DFT results

compound & system & functional & remark & result \\
\hline
clean (-111) face of HfO2 in the monoclinic phase & C atom (bonded to 3 H and C; 2.3 Å above the adsorbate-free surface's top heavy atom) of intact adsorbed AlEt3, surface coverage 0.76 nm⁻² & r2SCAN+rVV10 & - & minimum C–H bond length 1.09 Å; largest bond length d(C–H) 1.10 Å; bond distance R(C–C) 1.54 Å \\
Ru(0001) surface with a monolayer of hydrogen adsorbed at fcc hollow sites & C atom (in C6H18N3Sn; bonded to 3 H and N; one of 6 alike) of reacted Sn(NMe2)4 (split into C6H18N3Sn (on Ru) and C2H7N (with H from the slab, with no bond to the surface)), surface coverage 0.99 nm⁻² & r2SCAN+rVV10 & other products may be lower & minimum C–H bond length 1.09 Å; largest bond length d(C–H) 1.10 Å; carbon–nitrogen bond length 1.44 Å; height along the surface normal, measured from the adsorbate-free slab's topmost heavy atom 5.5 Å \\